{"formula": "Cd2SbBr", "sg": "R-3m", "xc": "GGA-PBE", "computed bandgap [eV]": 0.00}